GeH4 adsorbed on amorphous SiO2 with 4.1 OH per nm² (1.45 nm² cell) was studied in transition-state theory on rev-vdW-DF2//r²SCAN+rVV10 (remark: not checked against measurements; one patch of a glass that a learned potential made; the reference surface relaxed to a lower form; the slab has a lower form), where its Arrhenius activation energy of molecular desorption (250 °C) equals 0.18 eV, its log10 of the rate constant of molecular desorption in s⁻¹ (150 °C) equals 12.1, its log10 of the rate constant of molecular desorption in s⁻¹ (250 °C) equals 12.5, its log10 of the rate constant of molecular desorption in s⁻¹ (350 °C) equals 12.8 and its log10 of the rate constant of molecular desorption in s⁻¹ (450 °C) equals 12.9.